DFT results

BaMnFeP₂(1 0 0) surface [I4̄m2, #119], film thickness 7.6 Å by DFT-PBEsol -> vacuum work function 3.7 eV
Ag₂PdSn(112̄0) surface [P6̄m2, #187], film thickness 7.5 Å by DFT-PBEsol -> vacuum work function 4.4 eV